DFT results

formula, system, method, remark, quadrupole coupling C_Q of ¹⁷O [MHz]
InGaZnO4 with an amorphous structure, "O atom (bonded to 1 In, 1 Ga and 2 Zn; 2.59 Å from the defect) at an O vacancy holding two H (charge 0; as two H on metals; the missing O was bonded to 2 In, 1 Ga and 1 Zn; nearest metals In at 2.1 Å, Zn at 2.2 Å, Ga at 2.3 Å, In at 2.6 Å and Zn at 3.0 Å)", HSE06 on r2SCAN geometries, such values missed their lab check; a learned potential made the glass, -2.71